Simulation summary

A surface Mo atom (bonded to O and 10 Mo, and to N of the adsorbate; 0.9 Å below the adsorbate-free surface's top heavy atom; one of 2 alike) beside reacted Hf(NEtMe)4 (split into C9H24HfN3 (on Mo and O) and C3H8N (on Mo)) on Mo(110) with half a monolayer of O adsorbed at three-fold hollows in a (2×1) pattern (adsorbate coverage of 0.55 per nm²) was studied in PBEsol ΔSCF on r2SCAN+rVV10 geometries (remark: its lab check passed, but had no case like this; other products may be lower), where its Mo 3d5/2 BE (vs. EF, one-point calibration to experiment) equals 227.96 eV and its molybdenum 3d5/2 core-electron binding energy shift (ΔCEBE) from the same level in the substrate equals 0.07 eV.